First-principles data

Al (#225), Si substituting for Al at the (111) coherent twin boundary by r2SCAN (VASP) -> Bader charge of Si (on the site nearest the fault plane) -1.6 e, shortest Si-Al distance (on the site nearest the fault plane) 2.806 Å, displacement of Si off its site (on the site nearest the fault plane) 0.00 Å, Bader charge of Si (far from the fault) -1.6 e, shortest Si-Al distance (far from the fault) 2.808 Å, displacement of Si off its site (far from the fault) 0.00 Å
Si_Ta in a-Ta₃₆Si₁₄N₅₀, mean over sites by DFT-r2SCAN (remark: a learned potential made the glass) -> Bader charge of Si 2.38 e, Bader volume of Si 5.8 Å³, magnetic moment of Si 0.0 μB, distance from Si to its nearest atom 1.85 Å
clean CoSi₂(111) surface with Si–Co–Si trilayer termination, Si atom (in Cl2Si; bonded to 2 Cl, and to Co and Si of the surface) of reacted SiHCl3 (split into Cl2Si (on Co and Si), H (on Si) and Cl (on Co and Si)), coverage 0.91 per nm² by r2SCAN on r2SCAN+rVV10 geometries (remark: other products may be lower) -> Bader charge of Si (ground state) 1.86 e, Bader charge of Si (with the core hole, counting its charge) 1.02 e, adsorbate's gain of Bader electrons with the core hole (which overstates the charge transfer) 1.37
bare NiSi(010), in the setting Pnma, whose b is the shortest axis, surface Si atom (bonded to 4 Ni and Si, and to O of the adsorbate; 0.1 Å below the adsorbate-free surface's top heavy atom) beside reacted Cr(CO)6 (split into C5CrO5 (on Ni and Si) and CO (on Ni)), coverage 0.89 per nm² by r2SCAN on r2SCAN+rVV10 geometries (remark: the thin slab distorts; the surface is metastable, as it has a lower form; other products may be lower) -> Bader charge of Si (ground state) 0.74 e, Bader charge of Si (with the core hole, counting its charge) 0.03 e
α-quartz SiO2 (P3221), S on O's site, charge +2 by DFT-r2SCAN (remark: metastable, as the same atoms form a lower defect) -> Bader charge of Si (mean over 2 atoms 2.0 Å from the defect's centre) 3.12 e, Bader charge of O (one atom 2.3 Å from the defect's centre) -1.35 e, Bader charge of O (one atom 2.5 Å from the defect's centre) -1.58 e, Bader charge of O (one atom 2.7 Å from the defect's centre) -1.59 e, Bader charge of O (one atom 2.8 Å from the defect's centre) -1.59 e, Bader charge of O (mean over 3 atoms 3.0 Å from the defect's centre) -1.60 e
Si(100)-(2×1), with one H on each dimer atom, surface Si atom (bonded to 3 Si, and to O of the adsorbate; level with the adsorbate-free surface's top heavy atom) beside reacted acetone (turned into C3H7O (with H from the slab, on Si)), coverage 0.85 per nm² by r2SCAN on r2SCAN+rVV10 geometries (remark: other products may be lower) -> Bader charge of Si (ground state) 0.88 e, Bader charge of Si (with the core hole, counting its charge) -0.22 e
β-N₄Si₃, Pt_Si center, charge 0 by DFT-r2SCAN -> Bader charge of Si (mean over 3 atoms 3.2 Å from the defect's centre) 3.09 e, Bader charge of N (mean over 2 atoms 3.2 Å from the defect's centre) -2.30 e, Bader charge of Si (mean over 2 atoms 3.3 Å from the defect's centre) 3.08 e, Bader charge of Si (mean over 2 atoms 3.5 Å from the defect's centre) 3.07 e, Bader charge of N (mean over 2 atoms 5.1 Å from the defect's centre) -2.31 e
4H-CSi (#186), W_Si center, 4H polytype, charge +2, on the Si site with 4 C at 1.88 to 1.89 Å, atom: Si with 4 C at 1.87 to 1.93 Å, 3.2 Å from the defect by DFT-r2SCAN -> Bader charge of Si (ground state) 2.72 e, change in the Bader charge of Si (from the perfect crystal) -0.01 e
hydroxylated m-ZrO₂(1̄11) slab with 4.5 bridge-bonded OH per nm² of surface, Si atom (in C3H9Si; bonded to 3 C, and to O of the surface) of reacted SiMe3Cl (split into C3H9Si (on O) and Cl (on Zr)), coverage 0.75 per nm² by r2SCAN on r2SCAN+rVV10 geometries (remark: other products may be lower) -> Bader charge of Si (ground state) 2.89 e, Bader charge of Si (with the core hole, counting its charge) 2.14 e, adsorbate's gain of Bader electrons with the core hole (which overstates the charge transfer) 0.23
bare α-Al2O3(0001), Si atom (in C3H9OSi; bonded to O and 2 C, and to O of the surface) of reacted SiMe3(OMe) (split into C3H9OSi (on Al and O) and CH3 (on Al)), coverage 0.73 per nm² by r2SCAN on r2SCAN+rVV10 geometries (remark: other products may be lower) -> Bader charge of Si (ground state) 2.96 e, Bader charge of Si (with the core hole, counting its charge) 2.44 e, adsorbate's gain of Bader electrons with the core hole (which overstates the charge transfer) 0.27
bare Ru(0001), Si atom (in CH3Cl2Si; bonded to C and 2 Cl, and to Ru of the surface) of reacted SiMeCl3 (split into CH3Cl2Si (on Ru) and Cl (on Ru)), coverage 0.99 per nm² by r2SCAN on r2SCAN+rVV10 geometries (remark: other products may be lower) -> Bader charge of Si (ground state) 1.97 e, Bader charge of Si (with the core hole, counting its charge) 1.11 e, adsorbate's gain of Bader electrons with the core hole (which overstates the charge transfer) 1.13
hydrogen-passivated Si₀.₅Ge₀.₅(100)-2×1 surface (one H on each dimer atom), surface Si atom (bonded to Si and 2 Ge, and to O of the adsorbate; level with the adsorbate-free surface's top heavy atom) beside reacted tBuCOOH (turned into C5H11O2 (with H from the slab, on Si)), coverage 0.82 per nm² by r2SCAN on r2SCAN+rVV10 geometries (remark: one random arrangement of the alloy; other products may be lower) -> Bader charge of Si (ground state) 1.11 e, Bader charge of Si (with the core hole, counting its charge) 0.23 e
HfO₄Si (#141), F_O center, charge +1, atom: Si with 3 O at 1.59 Å and 1 F at 1.68 Å, 1.7 Å from the defect by DFT-r2SCAN -> Bader charge of Si (ground state) 3.19 e, change in the Bader charge of Si (from the perfect crystal) 0.00 e
clean Rh(111), Si atom (bonded to 3 Rh of the surface) of the adsorbed product of the step SiH3* → SiH2* + H* (earlier: SiH4 dissociates at its bond to H), coverage 1.01 per nm² by r2SCAN on r2SCAN+rVV10 geometries (remark: two H had left the Si atom beforehand, which the equation doesn't show; the product may have lower forms) -> Bader charge of Si (ground state) 0.93 e, Bader charge of Si (with the core hole, counting its charge) 0.21 e, adsorbate's gain of Bader electrons with the core hole (which overstates the charge transfer) 1.72
GaP (#216), Si substituting for Ga at the (110) antiphase boundary, after sliding sideways from the ideal structure, charge +1 by r2SCAN (VASP) -> Bader charge of Si (on the site nearest the fault plane) 1.2 e, shortest Si-P distance (on the site nearest the fault plane) 2.274 Å, displacement of Si off its site (on the site nearest the fault plane) 0.04 Å, Bader charge of Si (far from the fault) 1.8 e, shortest Si-P distance (far from the fault) 2.276 Å, displacement of Si off its site (far from the fault) 0.01 Å
AsGa (#216), silicon replacing arsenic at the intrinsic stacking fault on the (111) plane, charge -1 by r2SCAN (VASP) -> Bader charge of Si (on the site nearest the fault plane) -0.1 e, shortest Si-Ga distance (on the site nearest the fault plane) 2.379 Å, displacement of Si off its site (on the site nearest the fault plane) 0.00 Å, Bader charge of Si (far from the fault) -0.1 e, shortest Si-Ga distance (far from the fault) 2.375 Å, displacement of Si off its site (far from the fault) 0.00 Å
Ir(111)-(2×2) with 0.25 ML of O in fcc sites, Si atom (bonded to 3 H and N; one of 3 alike) of intact adsorbed trisilylamine, coverage 0.98 per nm² by r2SCAN on r2SCAN+rVV10 geometries (remark: at best metastable, as a reacted form is lower) -> Bader charge of Si (ground state) 2.68 e, Bader charge of Si (with the core hole, counting its charge) 1.85 e, adsorbate's gain of Bader electrons with the core hole (which overstates the charge transfer) 0.45
N₂OSi₂ (#36), V_Si center, charge -4 by DFT-r2SCAN -> Bader charge of Si (one atom 4.0 Å from the defect's centre) 3.11 e, Bader charge of Si (one atom 4.2 Å from the defect's centre) 3.10 e, Bader charge of Si (one atom 4.5 Å from the defect's centre) 3.11 e
Mo(110)/a-SiO₂/Mo(110) MIM structure with 1.8 added oxygen atoms per nm², Si atom (bonded to 3 O at 1.66 to 1.72 Å and 1 Mo at 2.63 Å; 2.3 Å into the amorphous SiO2 from the electrode's outer plane) in a stack by DFT-r2SCAN (remark: one small model of the interface; the stack has a lower, rebuilt form) -> Bader charge of Si (ground state) 2.06 e, gain of electrons on the atom with a core hole (in the bands within about 1 eV of the Fermi level) 0.05
(1̄11)-oriented monoclinic HfO₂ after surface hydroxylation (2.3 × 10¹⁴ terminal and 2.3 × 10¹⁴ bridging OH groups/cm²), Si atom (bonded to 4 O, and to 2 O of the surface) of intact adsorbed Si(OEt)4, coverage 0.76 per nm² by r2SCAN on r2SCAN+rVV10 geometries -> Bader charge of Si (ground state) 3.23 e, Bader charge of Si (with the core hole, counting its charge) 3.31 e, adsorbate's gain of Bader electrons with the core hole (which overstates the charge transfer) 0.38
adsorbate-free cubic-phase TaN(100) with structural distortion, Si atom (in C3H9Si; bonded to 3 C, and to Ta of the surface) of reacted SiMe3(NHSiMe3) (split into C3H10NSi (on Ta) and C3H9Si (on Ta)), coverage 0.65 per nm² by r2SCAN on r2SCAN+rVV10 geometries (remark: the thin slab distorts; the surface is metastable, as it has a lower form; other products may be lower) -> Bader charge of Si (ground state) 1.80 e, Bader charge of Si (with the core hole, counting its charge) 1.13 e, adsorbate's gain of Bader electrons with the core hole (which overstates the charge transfer) 0.66
am-InGaZnO₄ with a surface OH concentration of 6.9 per nm², Si atom (bonded to H and 3 Cl, and to O of the surface) of intact adsorbed SiHCl3, coverage 0.86 per nm² by r2SCAN on r2SCAN+rVV10 geometries (remark: one small patch, and a learned potential made the glass; the surface is metastable, as it has a lower form; at best metastable, as a reacted form is lower; a bond of the surface opens) -> Bader charge of Si (ground state) 2.92 e, Bader charge of Si (with the core hole, counting its charge) 2.32 e, adsorbate's gain of Bader electrons with the core hole (which overstates the charge transfer) 0.38
wurtzite AlN (#186), Si_Al center, charge -1, atom: Si with 3 N at 1.80 to 1.82 Å and 2 Al at 2.45 Å, part of the defect by DFT-r2SCAN -> Bader charge of Si (ground state) 1.60 e
clean W(110), Si atom (bonded to 3 C and Cl) of intact adsorbed SiMe3Cl, coverage 0.88 per nm² by r2SCAN on r2SCAN+rVV10 geometries (remark: at best metastable, as a reacted form is lower; a charge-transfer final state, so the main line may lie higher) -> Bader charge of Si (with the core hole, counting its charge) 1.79 e, adsorbate's gain of Bader electrons with the core hole (which overstates the charge transfer) 0.55